DFT results

We ran r²SCAN+rVV10 on SbTeSe (space group #12) and found that its Sb 5s electron count per atom (filled states) is 1.8, its centre of gravity of the occupied Sb 5s states with respect to the Fermi energy is -8.87 eV, its Sb 5p electron count per atom (filled states) is 2.7, its Te 5s electron count per atom (filled states) is 1.9, its centre of gravity of the occupied Te 5s states with respect to the Fermi energy is -11.10 eV and its Te 5p electron count per atom (filled states) is 4.1.
When CuAg2LaF8 (space group #2) is calculated with r²SCAN+U, the Ag 4d electron count per atom (filled states) is 9.6, the centre of gravity of the occupied Ag 4d states with respect to the Fermi energy is -1.85 eV, the La 5d electron count per atom (filled states) is 0.9, the centre of gravity of the occupied La 5d states with respect to the Fermi energy is -4.51 eV, the La 4f electron count per atom (filled states) is 0.2 and the centre of gravity of the occupied La 4f states with respect to the Fermi energy is -3.59 eV.
We ran DFT-r2SCAN on Nb9Mn2Ge8 (space group Pnma) and found that its Nb 4d electron count per atom (filled states) is 4.3, its centre of gravity of the occupied Nb 4d states with respect to the Fermi energy is -2.52 eV, its Mn 3d electron count per atom (filled states) is 5.7, its centre of gravity of the occupied Mn 3d states with respect to the Fermi energy is -2.78 eV, its Ge 4s electron count per atom (filled states) is 1.3 and its centre of gravity of the occupied Ge 4s states with respect to the Fermi energy is -9.41 eV.
We ran DFT-r2SCAN on Zr3NiPd3As4 (space group Pm) and found that its Zr 4d electron count per atom (filled states) is 3.1, its centre of gravity of the occupied Zr 4d states with respect to the Fermi energy is -2.96 eV, its Ni 3d electron count per atom (filled states) is 8.9, its centre of gravity of the occupied Ni 3d states with respect to the Fermi energy is -2.03 eV, its Pd 4d electron count per atom (filled states) is 9.2 and its centre of gravity of the occupied Pd 4d states with respect to the Fermi energy is -3.72 eV.
When Na3AsF6 (space group P21/c) is calculated with DFT-r2SCAN, the As 4s electron count per atom (filled states) is 1.8, the barycentre of the filled part of the As 4s band referenced to the valence band edge E_v is -7.19 eV, the As 4p electron count per atom (filled states) is 1.2, the barycentre of the filled part of the As 4p band referenced to the valence band edge E_v is -5.48 eV, the F 2p electron count per atom (filled states) is 5.7 and the barycentre of the filled part of the F 2p band referenced to the valence band edge E_v is -3.61 eV.
We ran DFT-r2SCAN on AuPdF6 (space group #14) and found that its Pd 4d electron count per atom (filled states) is 7.6, its barycentre of the filled part of the Pd 4d band referenced to the valence band edge E_v is -3.94 eV, its Au 5d electron count per atom (filled states) is 9.0, its barycentre of the filled part of the Au 5d band referenced to the valence band edge E_v is -2.38 eV, its F 2p electron count per atom (filled states) is 5.5 and its barycentre of the filled part of the F 2p band referenced to the valence band edge E_v is -3.82 eV.
When In2BiCaO6 (space group #146) is calculated with DFT-r2SCAN, the Bi 6s electron count per atom (filled states) is 1.5, the barycentre of the filled part of the Bi 6s band referenced to the valence band edge E_v is -8.85 eV, the Bi 6p electron count per atom (filled states) is 1.2, the barycentre of the filled part of the Bi 6p band referenced to the valence band edge E_v is -4.21 eV, the In 5s electron count per atom (filled states) is 0.6 and the barycentre of the filled part of the In 5s band referenced to the valence band edge E_v is -5.59 eV.
We ran DFT-r2SCAN on Ga2ZnMo (space group #139) and found that its Ga 4p electron count per atom (filled states) is 2.4 and its centre of gravity of the occupied Ga 4p states with respect to the Fermi energy is -4.25 eV.
When RbBa2OsO6 (space group P21/c) is calculated with DFT-r2SCAN, the Rb 4p electron count per atom (filled states) is 5.9, the centre of gravity of the occupied Rb 4p states with respect to the Fermi energy is -10.80 eV, the Ba 5p electron count per atom (filled states) is 5.9, the centre of gravity of the occupied Ba 5p states with respect to the Fermi energy is -12.31 eV, the Os 5d electron count per atom (filled states) is 4.7 and the centre of gravity of the occupied Os 5d states with respect to the Fermi energy is -6.34 eV.
We ran DFT-r2SCAN on AlGa3V4 (space group #6) and found that its V 3d electron count per atom (filled states) is 4.0, its centre of gravity of the occupied V 3d states with respect to the Fermi energy is -1.79 eV, its Ga 4s electron count per atom (filled states) is 1.1, its centre of gravity of the occupied Ga 4s states with respect to the Fermi energy is -7.34 eV, its Ga 4p electron count per atom (filled states) is 2.4 and its centre of gravity of the occupied Ga 4p states with respect to the Fermi energy is -3.81 eV.
We ran DFT-r2SCAN on GaFeSc4 (space group #2) and found that its Ga 4p electron count per atom (filled states) is 2.9 and its centre of gravity of the occupied Ga 4p states with respect to the Fermi energy is -1.77 eV.
When C13H10CrO5S (space group #2) is calculated with r²SCAN+rVV10, the O 2p electron count per atom (filled states) is 4.4, the barycentre of the filled part of the O 2p band referenced to the valence band edge E_v is -6.25 eV, the S 3p electron count per atom (filled states) is 3.7 and the barycentre of the filled part of the S 3p band referenced to the valence band edge E_v is -4.00 eV.
We ran r²SCAN+rVV10 on C12H10F3N3O (space group #2) and found that its N 2p electron count per atom (filled states) is 3.5, its barycentre of the filled part of the N 2p band referenced to the valence band edge E_v is -4.01 eV, its F 2p electron count per atom (filled states) is 5.2 and its barycentre of the filled part of the F 2p band referenced to the valence band edge E_v is -5.98 eV.
When CeAc3N4 (space group Pmn21) is calculated with DFT-r2SCAN, the Ac 5f electron count per atom (filled states) is 0.4, the centre of gravity of the occupied Ac 5f states with respect to the Fermi energy is -2.53 eV, the N 2p electron count per atom (filled states) is 3.9 and the centre of gravity of the occupied N 2p states with respect to the Fermi energy is -2.51 eV.
When Bi5Rh3Ce2 (space group #36) is calculated with DFT-r2SCAN, the Ce 5d electron count per atom (filled states) is 2.1, the centre of gravity of the occupied Ce 5d states with respect to the Fermi energy is -2.80 eV, the Ce 4f electron count per atom (filled states) is 1.2, the centre of gravity of the occupied Ce 4f states with respect to the Fermi energy is -0.60 eV, the Rh 4d electron count per atom (filled states) is 8.5 and the centre of gravity of the occupied Rh 4d states with respect to the Fermi energy is -2.50 eV.
We ran r²SCAN+rVV10 on GdSCl (space group #14) and found that its Gd 5d electron count per atom (filled states) is 1.7, its Gd 4f electron count per atom (filled states) is 7.1, its barycentre of the filled part of the Gd 4f band referenced to the valence band edge E_v is -4.15 eV, its S 3p electron count per atom (filled states) is 4.7, its barycentre of the filled part of the S 3p band referenced to the valence band edge E_v is -1.56 eV and its Cl 3p electron count per atom (filled states) is 5.4.